NaCrVCl<sub>6</sub> in P-31c, #163 by r2SCAN+U → formation enthalpy -1.64 eV atom⁻¹
CaCu<sub>2</sub>GaS<sub>4</sub> in I-42m, #121 by r2SCAN meta-GGA → formation enthalpy -0.96 eV atom⁻¹
ScNiPtIn in F-43m, #216 by r2SCAN meta-GGA → formation enthalpy -0.75 eV atom⁻¹
U<sub>3</sub>O<sub>7</sub>F in Amm2, #38 by r2SCAN+U → formation enthalpy -3.53 eV atom⁻¹
Ti<sub>5</sub>NbCo<sub>6</sub> in Immm, #71 by r2SCAN meta-GGA → formation enthalpy -0.35 eV atom⁻¹
Rb<sub>2</sub>KGaSb<sub>2</sub> in Ibam, #72 by r2SCAN+rVV10 → formation enthalpy -0.54 eV atom⁻¹
Tl<sub>3</sub>Mn<sub>2</sub>CrSe<sub>6</sub> in C2/m, #12 by r2SCAN meta-GGA → formation enthalpy -0.68 eV atom⁻¹
Na3OsN3 in Cmcm by r2SCAN meta-GGA → formation enthalpy -0.27 eV atom⁻¹
Ba<sub>2</sub>LuBiO<sub>6</sub> in Fm-3m, #225 by r2SCAN meta-GGA → formation enthalpy -2.67 eV atom⁻¹
Ni<sub>2</sub>CoS<sub>4</sub> in Imma, #74 by r2SCAN meta-GGA → formation enthalpy -0.53 eV atom⁻¹
CeNiBeSi<sub>2</sub> in I-4m2, #119 by r2SCAN meta-GGA → formation enthalpy -0.67 eV atom⁻¹
La<sub>3</sub>Te<sub>4</sub>Br in Pnma, #62 by r2SCAN+rVV10 → formation enthalpy -1.97 eV atom⁻¹